Task: estimate the GGA-PBEsol result for ordered Mg2Si0.5Ge0.5 (P4/mmm).
Answer: formation energy referenced to the Fm-3m phases of Mg2Si and Mg2Ge 0.089 meV per atom